First-principles data

Within r2SCAN on HSE06 geometries, scandium on the lanthanum site in hexagonal lanthana (charge +1, spin 1/2, about Cs symmetry, nucleus: Sc with 4 O at 1.99 to 2.02 Å, part of the defect, 3.15 Å from the atom with the most spin) is found to have a Voronoi spin population of the atom of -0.011 electrons. Within DFT-HSE06, the tungsten-vacancy pair (W_{In}–v_{Zn}) in IGZO [P2/m] (Ga and Zn ordered in rows, charge 0, spin 1/2, on the In site with 6 O at a mean 2.19 Å, about C1 symmetry, nucleus: W with 7 O at 1.87 to 2.60 Å, part of the defect and with the most spin) (remark: sensitive to the k-mesh) is found to have a Voronoi spin population of the atom of 0.757 electrons, an atomic s spin population ρs (PAW sphere) of 0.045 electrons, a PAW-sphere p spin population of the atom of 0.002 electrons and an integrated d spin density inside the atomic PAW sphere of 0.743 electrons. The strontium-tantalum pair (Sr_{Hf}–Ta_{Hf}) in polar orthorhombic hafnia [Pca2_1] (charge -2, spin 1/2, about C1 symmetry, nucleus: Ta with 7 O at 1.90 to 2.30 Å, part of the defect and with the most spin) was studied in DFT-HSE06 (remark: the electron may be partly the host's own), where its Voronoi spin population of the atom equals 0.713 electrons, its atomic s spin population ρs (PAW sphere) equals 0.087 electrons, its PAW-sphere p spin population of the atom equals 0.001 electrons, its integrated d spin density inside the atomic PAW sphere equals 0.704 electrons and its Nf↑ − Nf↓ in the atom's PAW sphere equals 0.001 electrons. Within PBEsol on HSE06 geometries, the carbon-magnesium pair (C_{O}–Mg_{Zr}) in m-zirconium dioxide (charge +1, spin 1/2, on the O site with 3 Zr at a mean 2.09 Å, about C1 symmetry, nucleus: Mg with 4 O at 1.95 to 2.05 Å and 1 C at 2.10 Å, part of the defect, 2.1 Å from the atom with the most spin) (remark: this charge is never the stable one) is found to have a Voronoi spin population of the atom of 0.075 electrons. S on Si's site in zinc-blende SiGe [F-43m] (an ordered alloy, charge +1, spin 1/2, about Td symmetry, nucleus: Ge with 4 Si at 2.40 Å, 6.69 Å from the atom with the most spin, mean of 12 alike) was studied in DFT-HSE06, where its Voronoi spin population of the atom equals 0.001 electrons and its atomic s spin population ρs (PAW sphere) equals 0.001 electrons. The gallium-titanium pair (Ga_{Si}–Ti_{Si}) in 4H-silicon carbide [P6_3mc] (4H polytype, charge 0, spin 1/2, on the hexagonal site of Si and the quasi-cubic site of Si, about Cs symmetry, nucleus: Si with 4 C at 1.85 to 1.90 Å, 1.85 Å from the atom with the most spin, mean of 2 alike) was studied in r2SCAN on HSE06 geometries (remark: probably depends on the cell's size), where its Voronoi spin population of the atom equals 0.000 electrons. Mn on Ga's site next to Si on Ga's site in wurtzite GaN [P63mc] (charge +1, spin 2, about Cs symmetry, nucleus: Mn with 4 N at 1.94 to 2.09 Å, part of the defect and with the most spin) was studied in PBEsol on HSE06 geometries, where its Voronoi spin population of the atom equals 3.572 electrons. Within PBEsol on HSE06 geometries, the lanthanum-yttrium pair (La_{Zr}–Y_{Hf}) in ordered Hf0.5Zr0.5O2 [Pc] (polar orthorhombic phase, Hf and Zr in alternate (001) planes, charge -1, spin 1/2, about C1 symmetry, nucleus: La with 8 O at 2.27 to 2.84 Å, part of the defect, 2.33 Å from the atom with the most spin) (remark: this charge is never the stable one) is found to have a Voronoi spin population of the atom of 0.035 electrons. Within PBEsol on HSE06 geometries, the phosphorus-titanium pair (P_{Si}–Ti_{Hf}) in zircon-type hafnium orthosilicate (charge -1, spin 1, about Cs symmetry, nucleus: Si with 4 O at 1.60 to 1.63 Å, 3.51 Å from the atom with the most spin) is found to have a Voronoi spin population of the atom of 0.008 electrons. Within r2SCAN on HSE06 geometries, the bismuth-sulfur pair (Bi_{Si}–S_{Si}) in diamond cubic silicon (charge 0, spin 1/2, about Cs symmetry, nucleus: Si with 4 Si at 2.36 to 2.37 Å, 5.87 Å from the atom with the most spin, mean of 2 alike) (remark: probably depends on the cell's size) is found to have a Voronoi spin population of the atom of 0.008 electrons. Within r2SCAN on HSE06 geometries, the nitrogen-hydrogen pair (N_{P}–H_{i}) in zinc-blende indium(III) phosphide [F-43m] (charge 0, spin 1/2, about C3v symmetry, nucleus: In with 1 H at 2.32 Å and 3 P at 2.55 Å, with the most spin) is found to have a Voronoi spin population of the atom of 0.254 electrons. Within r2SCAN on HSE06 geometries, the vacancy-vacancy pair (v_{O}–v_{Si}) in zircon-type ZrSiO4 (charge -1, spin 1/2, about C1 symmetry, nucleus: Si with 4 O at 1.62 to 1.63 Å, 3.74 Å from the atom with the most spin) (remark: this charge is never the stable one) is found to have a Voronoi spin population of the atom of 0.010 electrons. Within r2SCAN on HSE06 geometries, Nb on Si's site in beta-Si3N4 [P63/m] (charge -1, spin 1, about Cs symmetry, nucleus: Nb with 5 N at 1.96 to 2.60 Å, part of the defect and with the most spin) is found to have a Voronoi spin population of the atom of 1.346 electrons. The hafnium-oxygen pair (Hf_{Si}–O_{i}) in alpha-quartz silicon dioxide [P3_221] (charge +2, spin 1, about C1 symmetry, nucleus: Hf with 6 O at 1.89 to 2.62 Å, part of the defect, 3.44 Å from the atom with the most spin) was studied in PBEsol on HSE06 geometries, where its Voronoi spin population of the atom equals 0.000 electrons. Within r2SCAN on HSE06 geometries, Pd on Sn's site in rutile SnO2 [P42/mnm] (charge -1, spin 1/2, about C2h symmetry, nucleus: Sn with 6 O at 2.05 to 2.08 Å, 3.69 Å from the atom with the most spin, mean of 4 alike) is found to have a Voronoi spin population of the atom of 0.001 electrons. Within r2SCAN on HSE06 geometries, the silicon-vacancy pair (Si_{Y}–v_{O}) in C-type yttria (charge 0, spin 1/2, on the Y site with 6 O at a mean 2.28 Å, about C1 symmetry, nucleus: Y with 5 O at 2.14 to 2.36 Å, 3.83 Å from the atom with the most spin) (remark: this charge is never the stable one) is found to have a Voronoi spin population of the atom of 0.044 electrons. Within PBEsol on HSE06 geometries, lead on the zinc site in zincite (zinc(II) oxide) (charge +1, spin 1/2, about C3v symmetry, nucleus: Pb with 4 O at 2.17 to 2.19 Å, part of the defect and with the most spin) is found to have a Voronoi spin population of the atom of 0.182 electrons. The tin-vacancy pair (Sn_{Ga}–v_{Ga}) in cubic gallium(III) arsenide (charge -1, spin 1/2, about C1 symmetry, nucleus: Ga with 4 As at 2.45 to 2.48 Å, 2.45 Å from the atom with the most spin) was studied in DD-PBE0 on HSE06 geometries (remark: probably depends on the cell's size; sensitive to the k-mesh), where its Voronoi spin population of the atom equals 0.011 electrons. Within PBEsol on HSE06 geometries, the calcium-hafnium pair (Ca_{Al}–Hf_{Al}) in w-aluminum nitride (charge +1, spin 1/2, about C1 symmetry, nucleus: Hf with 4 N at 1.98 to 2.05 Å, part of the defect, 4.74 Å from the atom with the most spin) is found to have a Voronoi spin population of the atom of 0.000 electrons. Within DFT-HSE06, Hf on Ge's site next to a vacancy of O in α-quartz GeO2 [P3121] (charge +1, spin 1/2, about C1 symmetry, nucleus: Hf with 5 O at 1.88 to 2.40 Å, part of the defect, 4.49 Å from the atom with the most spin) (remark: this charge is never the stable one) is found to have a Voronoi spin population of the atom of 0.000 electrons. Within PBEsol on HSE06 geometries, the magnesium-vacancy pair (Mg_{Ga}–v_{P}) in zinc-blende gallium(III) phosphide [F-43m] (charge -1, spin 1/2, about Cs symmetry, nucleus: P with 4 Ga at 2.35 to 2.38 Å, 5.85 Å from the atom with the most spin, mean of 2 alike) is found to have a Voronoi spin population of the atom of 0.034 electrons.